DFT results

DFT-r2SCAN gives Sc4N2O3 (C2/m) a mean separation ⟨d⟩ between scandium and its 3 closest neighbors of 2.086 Å.